Computed values

| Compound | Symmetry | System | Functional | Remark | Result |
|---|---|---|---|---|---|
| TiCrRu5Ir | Amm2 | - | PBEsol+DMFT | - | calculated bandgap 0.00 eV |
| CaMg2Cu3 | P4/mmm | - | r2SCAN | - | mass per unit volume 4.432 g/cm³; average nearest-neighbor distance ⟨dNN⟩ 2.755 angstrom; unit-cell parameter a 3.288 angstrom; unit cell dimension c 9.682 angstrom; average distance from the Cu site to its first coordination shell 2.971 angstrom |
| Hf2SnGeO8 | Cmmm | - | PBEsol | without LO-TO splitting | highest Γ-point phonon frequency 781 cm⁻¹ |
| CaCdSe2 | R-3m | - | PBEsol | - | average electron effective mass 0.13 mₑ |
| NaRuF6 | R-3 | +0.5% biaxial strain in the (0001) plane | r2SCAN | - | highest spin magnetic moment among all atomic sites 1.841 μ_B; total energy per atom referenced to zero strain 0.022 meV/atom; mean in-plane normal stress in the tension-positive convention 0.050 GPa |
| PtSSe | R-3m | - | r2SCAN+D3(BJ) | - | average volume per atom 20.2 Å3/atom |
| BeCdSnSiP4 | I-4 | - | PBEsol | - | mean clamped-ion dielectric constant 11.37; static refractive index n(0) averaged over directions 3.372 |
| Rb2NaCe3S6 | C2/m | - | SOGGA11 | - | highest phonon frequency at q = 0 for the cell used in the calculation 232.4 cm⁻¹; highest spin magnetic moment among all atomic sites 0.947 μ_B |